{"formula": "orthorhombic Ba₄SrAu₂S₄O₄", "sg": "Immm", "xc": "HSE06", "calculated band gap [eV]": 1.93}
{"formula": "hexagonal LuNbN₂", "sg": "P6₃/mmc", "xc": "HISS", "calculated band gap [eV]": 0.70}